First-principles data

Mg₂GeSiN₄ [P2₁] by r2SCAN -> density 3.828 g/cm³, mean distance to the nearest neighbour 1.849 Å, lattice constant a 5.386 Å, lattice constant b 5.065 Å, lattice constant c 6.530 Å, β of the conventional cell 90.13 °
GeSiO₄ [P2₁/c], neutral point defect V_O (next to 1 Ge and 2 Si), 36 atoms per supercell, pure elements as reference by PBE+D3(BJ) (remark: doubtful: it includes the strain energy of another functional's geometry) -> formation energy 5.0 eV